Simulation summary

Within r²SCAN, a single Si vacancy in the near-interface region of HfO$_{2}$ on (001)-oriented Si (0.3 Å into the Si from interface 1, the upper (001) face of Si against HfO2, at a site bonded to 2 O + 2 Si) (remark: one site in one model; shallow levels aren't counted; includes a wider rearrangement of the stack) is found to have a stable charge across the gap of Si of 0.00 e.
a Si dangling bond (backed by two Si and one O) with P in place of the Si near the interface of La-doped HfO2/SiO2 on Si(001) (at a depth of 0.4 Å in Si, measured from interface 4 between its lower (001) face and SiO$_{2}$) was studied in HISS (remark: one site in one model; shallow levels aren't counted), where its stable charge across the gap of Si equals 0.00 e.
Within TASK, interstitial O near the interface of Si4O5N2 on Si(001) (0.8 Å into the Si from interface 2, bonded to 2 Si at charge 0) (remark: one site in one model; shallow levels aren't counted) is found to have a stable charge across the gap of Si of 0.00 e.
Within HISS, a regular Si-Si bond with added NH near the interface of nitrided SiO2 on Si(001) (1.2 angstroms inside the silicon from interface 1) (remark: one site in one model; shallow levels aren't counted; a lower structure may be missing) is found to have a stable charge across the gap of Si of 0.00 e.
Within TASK, an N DB with two Si back bonds near the Si$_{3}$N$_{4}$/(001) Si interface (within non-crystalline Si$_{3}$N$_{4}$, 3.1 Å from interface no. 1) (remark: one site in one model; shallow levels aren't counted) is found to have a stable charge across the gap of Si of -1 e.
silicon dangling bond with two N neighbors and one O neighbor, near the interface between Si(001) and Si$_{2}$N$_{2}$O (within non-crystalline Si$_{2}$N$_{2}$O, 3.4 Å from interface no. 2) was studied in TASK (remark: one site in one model; shallow levels aren't counted), where its stable charge across the gap of Si equals 1 e.